Calculated properties

HSE06 hybrid DFT gives CsNaHgTe2 (space group I-4m2) a formation energy from the elements of -0.84 eV atom⁻¹.
SevenNet-l3i5 (machine-learned potential) gives Zr3MnAl3Si2 (space group P-62m) a formation energy from the elements of -0.66 eV atom⁻¹.